DFT-r2SCAN predicts that monoclinic Rb<sub>2</sub>CeO<sub>3</sub> (C2/m) has a m*<sub>DOS</sub> (electrons) of 36 mₑ, a N<sub>c</sub> at 300 K of 5.4e+21 per cm³, a splitting between the lowest and second-lowest conduction bands of 0.00 eV, an effective mass (holes) of 4.0 mₑ, a hole density-of-states effective mass of 3.7 mₑ and a VB effective density of states at 300 K of 1.8e+20 per cm³.
DFT-r2SCAN predicts that Ag8Au2Zn3 (P-1) has a number of electrons in occupied 4d states per Ag atom of 9.9, an E<sub>F</sub>-referenced center of mass of the occupied Ag 4d partial DOS of -4.90 eV, a number of electrons in occupied 5d states per Au atom of 9.8, an E<sub>F</sub>-referenced center of mass of the occupied Au 5d partial DOS of -4.38 eV, a number of electrons in occupied 3d states per Zn atom of 10 and an E<sub>F</sub>-referenced center of mass of the occupied Zn 3d partial DOS of -7.70 eV.
DFT-r2SCAN predicts that CaScPt (Pnma) has a volume-normalized absorption cross section of a small nanosphere in water (400–700 nm) of 26 μm²/μm³ and a volume-normalized absorption cross section of a small nanosphere in water (700–1350 nm) of 6.5 μm²/μm³.
r2SCAN+rVV10 gives monoclinic C<sub>10</sub>H<sub>10</sub>AuClN<sub>2</sub>S<sub>2</sub> (C2/c) a distance to the convex hull of 188 meV atom⁻¹, an atomization energy per atom of 4.75 eV atom⁻¹, a density of 2.46 g/cc and a ΔE<sub>f</sub> with SOC of -0.086 eV atom⁻¹.